Rh8Ag (I4/mmm), on the lattice of Pt8Ag by r²SCAN → DOS near E_F (about ±0.2 eV) 1.505 states/eV per atom
InGa3Te2Se2 (Cm), ε = -3% along [010], all other strain components zero by r²SCAN+D3(BJ) → strain-induced change in total energy 7.253 meV per atom, tension-positive uniaxial stress -2.652 GPa
Ni7PtSn8 (P-3m1), -0.75% uniaxial strain along [1-100] by HISS → atomic volume 17.0 Å³ per atom
BaPdLiGa (R3m) by PBEsol → frequency of the lowest Γ-point optical mode (negative values denote imaginary frequencies) 45.30 cm-1
SrHOCl (P63mc) by SevenNet-l3i5 (machine-learned potential) → total energy with respect to the C2/m structure -5.46 meV per atom
Bi3S4 (R-3m), -1.6% biaxial strain in the (0001) plane by HISS → DOS near E_F (about ±0.2 eV) 0.290 states/eV per atom
RuAg7 (I4/mmm) by HISS → calculated VBM–CBM gap 0.00 eV
HgZn3STe3 (R3m), under biaxial strain of +1.5% in the (0001) plane by PBEsol → calculated VBM–CBM gap 0.00 eV
CsIF6 (R-3m) by PBEsol → atomic volume 20.4 Å³ per atom
Ti8CuPdZn2 (I4/mmm) by PET-OMAD-S (machine-learned potential) (remark: without LO-TO splitting) → highest phonon wavenumber at q = 0 (without LO–TO splitting) 288 cm-1
Ag2POF5 (Imm2), constrained to the Ag2AsOF5 lattice by PBEsol (remark: doubtful) → harmonic mean of the directional hole effective masses 6.211 mₑ
Tl2AuI3Br2 (P-1) by LC-ωPBE → calculated VBM–CBM gap 4.77 eV
Au4Co3IrTe8 (R-3m) by PBEsol → compression modulus 78 GPa
RbCaVI2Cl4 (C2), spin-restricted by WC (remark: doubtful: it includes the strain energy of another functional's geometry) → energy difference E − E_FM (reference initialized as FM) 976.5 meV per V atom
PtNi2CuCo4 (P4mm) by PBEsol → DOS near E_F (about ±0.2 eV) 1.239 states/eV per atom, electron spin polarization in an energy window around E_F -72.31 %, polycrystalline Young's modulus (Hill) 281.6 GPa, elastic modulus C11 421.3 GPa, elastic modulus C12 105.8 GPa, elastic modulus C13 179.8 GPa
GaSCl (Amm2), under biaxial strain of +1.5% in the (001) plane by SCAN+rVV10 → harmonic mean of the directional hole effective masses 1.654 mₑ, strain-induced change in total energy 1.931 meV per atom, mean biaxial stress (tension positive) 0.856 GPa
PbAl2S4 (I422) by PBEsol (remark: without LO-TO splitting) → highest phonon wavenumber at q = 0 (without LO–TO splitting) 498 cm-1
Ca3Sc2O6 (I4/mmm), constrained to the Ca3Al2O6 lattice by r²SCAN → harmonic mean of the directional hole effective masses 1.093 mₑ
K3Na2AuO2Te (P-4m2), under biaxial strain of -1% in the (001) plane by LDA → effective mass of electrons 1.06 mₑ
TiRhPtCu (Pmmm) by HISS (remark: without LO-TO splitting) → highest phonon wavenumber at q = 0 (without LO–TO splitting) 242 cm-1
NbPt4S6Se4 (P3m1), uniaxially strained by +0.8% along [11-20] by PBEsol → DOS near E_F (about ±0.4 eV) 0.234 states/eV per atom
Mg2Sn2P3As (C2) by PET-MAD-S 1.6 (machine-learned potential) → formation enthalpy -0.41 eV atom⁻¹
BaMgCu2P2 (P-3m1), under biaxial strain of +3% in the (10-10) plane by HSEsol → DOS near E_F (about ±0.2 eV) 0.055 states/eV per atom
PdAuSn (F-43m) by PBEsol → DOS near E_F (about ±0.2 eV) 0.475 states/eV per atom, mean carrier speed at the Fermi energy 9.287 10⁵ m/s, elastic modulus C11 104.6 GPa, elastic modulus C12 122.8 GPa, elastic modulus C44 -16.48 GPa
Rb2KCrI6 (P-3m1) by HSE06 → atomic volume 50.3 Å³ per atom
TiFe6Ge4Si2 (P6/mmm), uniaxially strained by +1.5% along [1-100] by PBEsol (remark: doubtful) → average Poisson strain -0.379 %
Ag2AlFeCl6I2 (P1), ↑↓↑↓ spin stacking of (010) planes by HSE06 → calculated E_g^dir 2.601 eV, maximum atom-resolved spin moment 3.958 μ_B
Hf3Co3Cu4 (P3m1), constrained to the Ti3Co3Cu4 lattice by PBEsol → DOS near E_F (about ±0.2 eV) 0.750 states/eV per atom, electron spin polarization in an energy window around E_F -37.64 %, maximum atom-resolved spin moment 1.588 μ_B
Ga7AlTe3Se5 (P3m1), at a pressure of 4 GPa by HSE06+D3 → calculated VBM–CBM gap 0.95 eV
ZnHg4SeTe4 (Imm2) by HSE06 → calculated VBM–CBM gap 0.16 eV
LiP2VS6 (P2/c) by r²SCAN+D3(BJ) (remark: not the ground state) → formation enthalpy -0.83 eV atom⁻¹
Ti4InN2S (P-6m2), under biaxial strain of -1.2% in the (11-20) plane by HSE06 → calculated VBM–CBM gap 0.00 eV